Calculated properties

## diamond cubic elemental silicon [#227], Ge at a substitutional site adjacent to Co in an interstitial position (Ge_{Si}–Co_{i}), charge +1, spin 1, about C2v symmetry, nucleus: Si with 4 Si at 2.35 to 2.39 Å and 1 Co at 2.42 Å, 2.42 Å from the atom with the most spin, mean of 2 alike
HSE06 results
remark: the isotropic part lacks core polarization
eigenvalue of A(²⁹Si) closest to zero: -3.95 MHz
²⁹Si A-tensor principal component of second-largest magnitude: -7.14 MHz
²⁹Si HF tensor principal value Aii (largest in magnitude): -7.23 MHz